With TASK, we obtain for O_i point defect near the interface of a-Al2O3 on a-SiO2 (5.6 Å into amorphous SiO2 from interface 1, bonded to 1 O + 1 Si at charge +1 and to 2 Si at charge -2) (remark: one site in one model; shallow levels aren't counted) a most stable defect charge state with the Fermi energy at the amorphous Al2O3 valence-band edge of 0.00 e and a charge state of lowest formation energy at the conduction band minimum of amorphous Al2O3 of -2 e.